We ran PBE+D3(BJ) on BiSbS3 (R3m) (remark: without LO-TO splitting) and found that its top zone-centre optical mode is 274 cm-1.
When AlIn3P4 (P-43m) (-1% uniaxial strain along [110]) is calculated with GGA-PBEsol (remark: without LO-TO splitting), the top zone-centre optical mode is 398 cm-1.